{"compound": "reaction CNH* → NH* + C* on Sc/Si-terminated ScSi(010) (axes c < a < b)", "method": "RPBE//rev-vdW-DF2", "remark": "not checked against measurements; the program warned about an electronic state", "reaction energy (each species adsorbed separately) [eV]": 0.57}
{"compound": "In-Ga-Zn oxide (amorphous, 5:1:6 metal atomic ratio)", "system": "In atom (bonded to 6 O at 2.08 to 2.29 Å), undefected host, quenched structure no. 3", "method": "r²SCAN", "remark": "such values missed their lab check, which had only other elements; a learned potential made the glass; the sign means little, as η is near 1", "quadrupole coupling C_Q of ¹¹⁵In [MHz]": 180, "field-gradient asymmetry η": 0.97}
{"compound": "polar orthorhombic (Pca21) ZrO2 with Al on 6.25% of the cation sites, Ge on 3.12% of the cation sites and compensating vacancies on 1.56% of the O sites", "system": "stress-free, one quasi-random Zr29Al2GeO63 cell, single domain, axis 1 the long one and 3 along the polarization as counted from fluorite", "method": "r²SCAN", "remark": "not checked against measurements; the polar phase is strongly distorted", "piezoelectric constant e33 [C/m²]": -1.22, "piezoelectric constant e31 [C/m²]": -1.30, "piezoelectric constant e32 [C/m²]": -1.81, "piezoelectric constant e15 [C/m²]": -0.19, "piezoelectric constant e24 [C/m²]": 1.05}
{"compound": "SiCl3I on a C54 TiSi2(131) surface terminated by both Si and Ti atoms (indexed with a < b < c)", "method": "optB88-vdW//rev-vdW-DF2", "remark": "the same calculation in rev-vdW-DF2 missed its lab check; an adsorbate has partly split; some starts fell apart, so it may be short-lived", "adsorption energy (negative if bound) [eV]": -2.38, "formation energy (against HCl(g), SiH4(g), HI(g) and H2(g)) [eV]": -5.47}
{"compound": "gaseous CrF5", "system": "name: chromium pentafluoride", "method": "ωB97X-D3(BJ)", "Hirshfeld charge on the Cr atom [e]": 0.92, "least positive Hirshfeld charge on one F atom [e]": -0.23, "most positive Hirshfeld charge on one F atom [e]": -0.14, "Hirshfeld spin population on the Cr atom": 0.93, "lowest Hirshfeld spin population on one F atom": -0.03, "highest Hirshfeld spin population on one F atom": 0.04}
{"compound": "gas-phase reaction Ge(NMe2)3(OiPr) → Ge(NMe2)3 + OiPr", "method": "a collision-limit estimate on r2SCAN-D4//PBE0-D3(BJ)", "remark": "not checked against measurements", "log10 of an upper bound on the high-pressure rate constant in s⁻¹ (200 °C)": -17.6, "log10 of an upper bound on the high-pressure rate constant in s⁻¹ (300 °C)": -11.0, "log10 of an upper bound on the high-pressure rate constant in s⁻¹ (400 °C)": -6.3}
{"compound": "*N2H4 + *Cl → *NH2NH + *HCl on Rh(111)", "method": "RPBE//rev-vdW-DF2", "activation barrier from the separately adsorbed reactants [eV]": 1.22}
{"compound": "gaseous AsCl2(NCO)⁻", "system": "doublet, anion of: dichloro(isocyanato)arsine", "method": "ωB97X-D3(BJ)", "highest Hirshfeld spin population on one Cl atom": 0.06, "Hirshfeld spin population on the isocyanato ligand": 0.11}
{"compound": "HfSiO4 in the amorphous state", "system": "one He atom, bottleneck geometry for a single cell: centre to nearest atom of the empty glass 1.93 Å, ring composition 2 Hf, 4 Si and 6 O, shortest guest–glass separation He···O 2.18 Å", "method": "r2SCAN+rVV10", "remark": "a learned potential made the glass", "length of the hop over the barrier [Å]": 5.7, "largest net move of an atom of the glass in the hop over the barrier [Å]": 0.1, "barrier of that single hop from its shallower side (at coarser settings) [eV]": 0.39, "barrier of that single hop from its deeper side (at coarser settings) [eV]": 0.52}
{"compound": "additional B atom in a-MoN", "system": "in one cell, at the highest saddle of the easiest endless path, with nearby atoms N 1.43, N 1.45, Mo 2.09, Mo 2.31, Mo 2.40, Mo 2.45, Mo 2.61 Å away", "method": "r²SCAN", "remark": "a learned potential made the glass", "Bader charge of B [e]": 1.51, "rough partial volume of B [Å³]": 6.6, "largest displacement of a host atom (one of Mo) [Å]": 0.41}
{"compound": "HfRhGe", "space_group": "Pnma", "system": "crystal structure from r2SCAN, cell edges b, a, c in order of increasing length", "method": "PBEsol + Boltzmann transport with a constant mean free path", "remark": "not checked against measurements", "transverse orbital magnetoresistance Δρ/ρ (averaged over three axes, with field times mean free path at 100 T nm) [%]": 1.3, "transverse orbital magnetoresistance Δρ/ρ (averaged over three axes, with field times mean free path at 1000 T nm) [%]": 31, "longitudinal orbital magnetoresistance Δρ/ρ (averaged over three axes, with field times mean free path at 100 T nm) [%]": 0.57, "longitudinal orbital magnetoresistance Δρ/ρ (averaged over three axes, with field times mean free path at 1000 T nm) [%]": 15}
{"compound": "second TS of hydrolytic Si–O bond scission by H2O in aqueous Si(OSiH3)(OH)F-OSiH3 (a molecular model of SiO2)", "system": "3 further explicit waters, in pure water, associative path; at this point: 3 H transfers", "method": "B3LYP-D4/C-PCM", "Si-O distance (bond to the leaving group) [Å]": 1.770, "magnitude of the imaginary frequency [cm-1]": 606}